DFT results

anatase O2Ti in No. 141, Ti-site Cr, charge +2, spin 1, about Cs symmetry, nucleus: Ti with 6 O at 1.86 to 2.02 Å, 3.0 Å from the atom with the most spin, mean of 2 alike by r2SCAN on HSE06 geometries (remark: hardly checked against measurements for such a metal; a lower, rearranged state exists; the ground state is unsure; in a test radical the isotropic part was over 25% off the all-electron value) → isotropic ⁴⁷Ti hyperfine coupling a -4.03 MHz, axial ⁴⁷Ti hyperfine coupling b (A∥ = a + 2b) -0.34 MHz
amorphous In-Ga oxide (In:Ga = 1:2), Ga atom (with a share of the trapped electrons; neighbours O at 1.87, 1.95 and 1.97 Å; nearest metal Ga at 2.42 Å; 1.6 Å from the defect) at an O vacancy (charge 0; the missing O was bonded to 3 Ga; nearest metals Ga at 1.4 Å, Ga at 1.6 Å, Ga at 2.3 Å, In at 3.2 Å and In at 3.7 Å) by r²SCAN (remark: a learned potential made the glass; includes a lasting rearrangement of the glass) → gain of s electrons in the atom's sphere (relative to the same atom without the defect) 0.13
H elimination from adsorbed SiH3N(CH3)2 to adsorbed SiH2N(CH3)2 on Si-terminated RhSi(011) (MnP-type, lattice axes b < a < c) carrying 10.1 F/nm², cell cross-section 1.58 nm^2 by optB88-vdW//rev-vdW-DF2 (remark: the same calculation in rev-vdW-DF2 missed its lab check on clean surfaces' barriers; the layer has a lower arrangement that the search missed; the surface itself rearranges; counts from the reactant's rearranged layer; may include a further rebuilding of the surface; any barrier to entering the layer is left out) → energy of the transition state relative to the gas-phase reactant -0.85 eV
O vacancy with added F near the amorphous SiO2/amorphous InGaZnO4 interface (model 2), 5.7 Å deep in a-SiO2, measured from interface 2 by HSE06 (remark: one site in one model; a lower state of another sort isn't counted; not checked against measurements) → binding energy (positive if bound) relative to a free F atom (Fermi level at the VBM of amorphous InGaZnO4) 4.09 eV, binding energy (positive if bound) relative to a free F atom (Fermi level at mid-gap of amorphous InGaZnO4) 5.41 eV